## InGaAl3Sb5 (space group No. 8), (010) surface, 6.6-Å-thick slab
GGA-PBEsol results
surface energy σ: 0.60 J/m²